First-principles data

CrMnMg₃₀O₃₂ in P4/mmm, No. 123 | r2SCAN+U shifted to the HSE06 gap | long-wavelength index of refraction 1.70 | electronic dielectric constant 2.90 | refractive index at 589 nm 1.72 | static electronic birefringence 0.001 | 589 nm birefringence 0.001 | Abbe number (νd) 62
beta-LiUO₆As in P1̄, No. 2 | r2SCAN shifted to the HSE06 gap | long-wavelength index of refraction 1.77 | electronic dielectric constant 3.12 | refractive index at 589 nm 1.79 | static electronic birefringence 0.048 | 589 nm birefringence 0.045 | Abbe number (νd) 40
BiPbAgF₆ in P3̄1c, No. 163 | r2SCAN shifted to the HSE06 gap with spin–orbit coupling | long-wavelength index of refraction 1.73 | electronic dielectric constant 2.99 | refractive index at 589 nm 1.77 | static electronic birefringence 0.034 | 589 nm birefringence 0.036 | Abbe number (νd) 27
C₂₂H₁₀Br₂F₄ in P1̄, No. 2 | r2SCAN+rVV10 shifted to the HSE06 gap | long-wavelength index of refraction 1.96 | electronic dielectric constant 3.82 | refractive index at 589 nm 2.10 | static electronic birefringence 0.698 | 589 nm birefringence 0.936 | direct-transition absorption onset at α = 1 × 10⁴ cm⁻¹ 3.19 eV
PtOF₂ in Pca2₁, No. 29 | r2SCAN+rVV10 shifted to the HSE06 gap | long-wavelength index of refraction 2.32 | electronic dielectric constant 5.40 | refractive index at 589 nm 2.47 | static electronic birefringence 0.092 | 589 nm birefringence 0.150 | direct-transition absorption onset at α = 1 × 10⁴ cm⁻¹ 2.64 eV
cryolite-type ScNa₃Cl₆ | r2SCAN shifted to the HSE06 gap | long-wavelength index of refraction 1.69 | electronic dielectric constant 2.85 | refractive index at 589 nm 1.72 | static electronic birefringence 0.007 | 589 nm birefringence 0.008 | Abbe number (νd) 36
Cs3TiBr6 in C2/c | r2SCAN+U+rVV10 shifted to the HSE06 gap | long-wavelength index of refraction 1.73 | electronic dielectric constant 2.98 | refractive index at 589 nm 1.77 | static electronic birefringence 0.020 | 589 nm birefringence 0.025 | direct-transition absorption onset at α = 1 × 10⁴ cm⁻¹ 3.87 eV
C₃₂H₂₄Cl₂Cu₂N₄O₆ in P1̄, No. 2 | r2SCAN+rVV10 shifted to the HSE06 gap | long-wavelength index of refraction 1.81 | electronic dielectric constant 3.27 | refractive index at 589 nm 1.85 | static electronic birefringence 0.482 | 589 nm birefringence 0.533 | Abbe number (νd) 24
Cd₃Na₂Cl₈ in C2/m, No. 12 | r2SCAN+rVV10 shifted to the HSE06 gap | long-wavelength index of refraction 1.74 | electronic dielectric constant 3.01 | refractive index at 589 nm 1.76 | static electronic birefringence 0.008 | 589 nm birefringence 0.008 | Abbe number (νd) 39
KNdTe4 in P4/nbm | r2SCAN+rVV10 shifted to the HSE06 gap | long-wavelength index of refraction 3.01 | electronic dielectric constant 9.07 | refractive index at 589 nm 4.12 | static electronic birefringence 0.838 | 589 nm birefringence 2.003 | direct-transition absorption onset at α = 1 × 10⁴ cm⁻¹ 1.87 eV
Sc₂Lu₄C₃S₃ in C2/c, No. 15 | r2SCAN shifted to the HSE06 gap | long-wavelength index of refraction 3.38 | electronic dielectric constant 11.5 | refractive index at 589 nm 3.38 | static electronic birefringence 0.396 | 589 nm birefringence 0.354 | direct-transition absorption onset at α = 1 × 10⁴ cm⁻¹ 1.09 eV
WSnPbO₆ in P3̄1c, No. 163 | r2SCAN shifted to the HSE06 gap | long-wavelength index of refraction 2.22 | electronic dielectric constant 4.91 | refractive index at 589 nm 2.32 | static electronic birefringence 0.031 | 589 nm birefringence 0.017 | direct-transition absorption onset at α = 1 × 10⁴ cm⁻¹ 3.59 eV
Cs2WBr2F4 in I4/mmm | r2SCAN+U+rVV10 shifted to the HSE06 gap | long-wavelength index of refraction 1.75 | electronic dielectric constant 3.05 | refractive index at 589 nm 1.78 | static electronic birefringence 0.158 | 589 nm birefringence 0.187 | direct-transition absorption onset at α = 1 × 10⁴ cm⁻¹ 3.88 eV
Fe2PdBr6Cl2 in P-3 | r2SCAN+U+rVV10 shifted to the HSE06 gap | long-wavelength index of refraction 2.21 | electronic dielectric constant 4.90 | refractive index at 589 nm 2.65 | static electronic birefringence 0.032 | 589 nm birefringence 0.163 | direct-transition absorption onset at α = 1 × 10⁴ cm⁻¹ 2.34 eV
PaNd₂Rb₂Se₆ in C2/m, No. 12 | r2SCAN+rVV10 shifted to the HSE06 gap | long-wavelength index of refraction 2.18 | electronic dielectric constant 4.74 | refractive index at 589 nm 2.42 | static electronic birefringence 0.181 | 589 nm birefringence 0.407 | direct-transition absorption onset at α = 1 × 10⁴ cm⁻¹ 2.09 eV
WTe2 in P-6m2 | r2SCAN shifted to the HSE06 gap with spin–orbit coupling | long-wavelength index of refraction 3.56 | electronic dielectric constant 12.7 | refractive index at 589 nm 4.08 | static electronic birefringence 0.929 | 589 nm birefringence 1.156 | direct-transition absorption onset at α = 1 × 10⁴ cm⁻¹ 1.15 eV
PdMnO₆ in P1, No. 1 | r2SCAN+rVV10 shifted to the HSE06 gap | long-wavelength index of refraction 3.03 | electronic dielectric constant 9.20 | refractive index at 589 nm 4.07 | static electronic birefringence 0.609 | 589 nm birefringence 0.988 | direct-transition absorption onset at α = 1 × 10⁴ cm⁻¹ 1.98 eV
InPb₂Br₅ in P2₁/c, No. 14 | r2SCAN+rVV10 shifted to the HSE06 gap | long-wavelength index of refraction 2.40 | electronic dielectric constant 5.74 | refractive index at 589 nm 2.56 | static electronic birefringence 0.046 | 589 nm birefringence 0.062 | Abbe number (νd) 11
Ta₂PbBa₃O₉ in P3̄m1, No. 164 | r2SCAN shifted to the HSE06 gap | long-wavelength index of refraction 2.11 | electronic dielectric constant 4.46 | refractive index at 589 nm 2.17 | static electronic birefringence 0.027 | 589 nm birefringence 0.033 | Abbe number (νd) 25
Cs₂As₂O₅ in P1, No. 1 | r2SCAN shifted to the HSE06 gap | long-wavelength index of refraction 1.74 | electronic dielectric constant 3.01 | refractive index at 589 nm 1.76 | static electronic birefringence 0.083 | 589 nm birefringence 0.092 | Abbe number (νd) 38
MnMgS₂ in R3m, No. 160 | r2SCAN shifted to the HSE06 gap | long-wavelength index of refraction 2.08 | electronic dielectric constant 4.34 | refractive index at 589 nm 2.16 | static electronic birefringence 0.050 | 589 nm birefringence 0.068 | Abbe number (νd) 20
Cs2NaTlI4 in P2/m | r2SCAN+rVV10 shifted to the HSE06 gap | long-wavelength index of refraction 1.89 | electronic dielectric constant 3.57 | refractive index at 589 nm 1.95 | static electronic birefringence 0.023 | 589 nm birefringence 0.029 | Abbe number (νd) 19
IrPa₃Cs₂O₁₂ in C2/m, No. 12 | r2SCAN shifted to the HSE06 gap | long-wavelength index of refraction 2.25 | electronic dielectric constant 5.05 | refractive index at 589 nm 2.31 | static electronic birefringence 0.206 | 589 nm birefringence 0.449 | direct-transition absorption onset at α = 1 × 10⁴ cm⁻¹ 1.21 eV
ULiRbTe₃ in Cmcm, No. 63 | r2SCAN+rVV10 shifted to the HSE06 gap | long-wavelength index of refraction 2.51 | electronic dielectric constant 6.28 | refractive index at 589 nm 3.29 | static electronic birefringence 0.263 | 589 nm birefringence 1.302 | direct-transition absorption onset at α = 1 × 10⁴ cm⁻¹ 2.01 eV
SnMgNa₂Br₆ in R3, No. 146 | r2SCAN+rVV10 shifted to the HSE06 gap | long-wavelength index of refraction 1.97 | electronic dielectric constant 3.86 | refractive index at 589 nm 2.05 | static electronic birefringence 0.004 | 589 nm birefringence 0.003 | Abbe number (νd) 16
CdPbF₆ in R3̄, No. 148 | r2SCAN shifted to the HSE06 gap | long-wavelength index of refraction 1.57 | electronic dielectric constant 2.47 | refractive index at 589 nm 1.59 | static electronic birefringence 0.014 | 589 nm birefringence 0.015 | Abbe number (νd) 35
Rb₅PTe in P4/mmm, No. 123 | r2SCAN+rVV10 shifted to the HSE06 gap | long-wavelength index of refraction 2.27 | electronic dielectric constant 5.15 | refractive index at 589 nm 2.55 | static electronic birefringence 0.014 | 589 nm birefringence 0.130 | direct-transition absorption onset at α = 1 × 10⁴ cm⁻¹ 1.01 eV
Ni2Fe3Sb(PO4)6 in R3 | r2SCAN+U shifted to the HSE06 gap | long-wavelength index of refraction 1.75 | electronic dielectric constant 3.06 | refractive index at 589 nm 1.79 | static electronic birefringence 0.014 | 589 nm birefringence 0.011 | Abbe number (νd) 28
V(BF4)F in C2/c | r2SCAN+U shifted to the HSE06 gap | long-wavelength index of refraction 1.39 | electronic dielectric constant 1.93 | refractive index at 589 nm 1.40 | static electronic birefringence 0.040 | 589 nm birefringence 0.043 | Abbe number (νd) 91
Np₂NaCs₃Te₆ in C2/m, No. 12 | r2SCAN+rVV10 shifted to the HSE06 gap | long-wavelength index of refraction 2.49 | electronic dielectric constant 6.19 | refractive index at 589 nm 2.92 | static electronic birefringence 0.186 | 589 nm birefringence 0.562 | direct-transition absorption onset at α = 1 × 10⁴ cm⁻¹ 1.72 eV
CdYFrS₃ in Cmcm, No. 63 | r2SCAN+rVV10 shifted to the HSE06 gap | long-wavelength index of refraction 2.19 | electronic dielectric constant 4.79 | refractive index at 589 nm 2.28 | static electronic birefringence 0.099 | 589 nm birefringence 0.121 | Abbe number (νd) 17
Ag2MgNpS4 in P2/m | r2SCAN shifted to the HSE06 gap | long-wavelength index of refraction 2.73 | electronic dielectric constant 7.43 | refractive index at 589 nm 3.18 | static electronic birefringence 0.184 | 589 nm birefringence 0.351 | direct-transition absorption onset at α = 1 × 10⁴ cm⁻¹ 2.00 eV